Calculated properties

Calculations on a Ga atom (bonded to 4 O; 3.96 Å from the defect) at an O vacancy holding two H (charge 0; as two H on metals; the missing O was bonded to 2 Ga and 1 Zn; nearest metals Ga at 1.9 Å, Zn at 2.1 Å, Ga at 2.5 Å, Ga at 3.1 Å and Zn at 3.4 Å) in a-InGaZnO4 with r2SCAN meta-GGA (remark: such values missed their lab check; a learned potential made the glass) yield a nuclear quadrupole coupling constant C_Q of ⁷¹Ga of 16.0 MHz and a quadrupolar asymmetry of 0.19.

With LAK on r²SCAN geometries, we obtain for a Ga atom (bonded to 5 O at 1.90 to 2.01 Å) in a-Ga2O3 (defect-free, quenched sample 3) (remark: such values missed their lab check; a learned potential made the glass; the sign means little, as η is near 1) a nuclear quadrupole coupling constant C_Q of ⁷¹Ga of -15.7 MHz.

With LAK on r²SCAN geometries, we obtain for a Ga atom (bonded to 4 O; 3.88 Å from the defect) at an O vacancy (charge 0; the missing O was bonded to 3 In; nearest metals In at 1.8 Å, In at 1.8 Å, In at 2.1 Å, Ga at 3.6 Å and Zn at 3.7 Å) in amorphous In-Ga-Zn oxide (In:Ga:Zn = 3:1:2) (remark: such values missed their lab check; a learned potential made the glass) a nuclear quadrupole coupling constant C_Q of ⁷¹Ga of -17.0 MHz.

Calculations on a Ga atom (bonded to 5 O; 3.53 Å from the defect) at interstitial H (charge -1; as H on metal; nearest metals In at 1.9 Å, In at 2.0 Å, Ga at 2.6 Å, In at 2.9 Å and Ga at 3.4 Å) in amorphous indium gallium oxide with an atomic In:Ga ratio of 1:1 with r2SCAN meta-GGA (remark: such values missed their lab check; a learned potential made the glass; usually not the lowest form at this charge; includes a lasting rearrangement of the glass) yield a nuclear quadrupole coupling constant C_Q of ⁷¹Ga of -19.0 MHz and a quadrupolar asymmetry of 0.33.